DFT results

formula, symmetry, case, functional, result
Na2TaBiO6, #146, 8 GPa, PET-MAD-S 1.6 (machine-learned potential), volume 12 Å³/atom
RuAl5, #189, -, DFT-PBEsol, density of states within about 0.2 eV of the Fermi level 0.396 states/eV per atom; shear modulus (Hill average) 66.36 GPa; Young's modulus (Hill average) 169.9 GPa; elastic constant C11 226.4 GPa; elastic constant C12 90.79 GPa; elastic constant C13 68.96 GPa